Simulation summary

When Mg26MnO27 (No. 225) is calculated with r2SCAN meta-GGA, the formation energy is -2.96 eV/atom.
When the (010) surface of CeRhSi2 (Cmcm) (another cut) is calculated with r²SCAN+rVV10, the surface energy is 2.11 J/m2.
When SrAlSiH (No. 156) is calculated with r²SCAN+rVV10, the formation energy is -0.54 eV/atom.
When the (0001) surface of Sr2AgO2Cl (No. 166) is calculated with r²SCAN+rVV10, the surface energy is 0.70 J/m2.
When Zn16PoS15 (No. 217) is calculated with r2SCAN meta-GGA, the volume is 20.2 Å³/atom.
We ran r²SCAN+rVV10 on the (211) surface of inverse perovskite Ba3PbO (Pm-3m) and found that its work function is 2.18 eV.
We ran r²SCAN+rVV10 on Sr2AuO2I (No. 166) and found that its net magnetic moment is 0.00 μB/atom.
When the (112) surface of Zr2Ir2Zn (Immm) is calculated with r2SCAN meta-GGA, the work function is 3.97 eV.